According to DFT (r2SCAN), Ba6MgAu2 in Immm has a DOS at EF with SOC of 0.79 per eV per atom. According to DFT (r2SCAN), NiSc5Te2 in Pbam, No. 55 has a DOS at EF with SOC of 0.83 per eV per atom. According to DFT (r2SCAN), Np2Y3O10 in C2/m, No. 12 has a DOS at EF with SOC of 0.19 per eV per atom. According to DFT (r2SCAN), TaTi2Mg in P4/mmm, No. 123 has a DOS at EF with SOC of 1.06 per eV per atom and an atomisation energy per atom including spin-orbit effects of 4.52 eV per atom.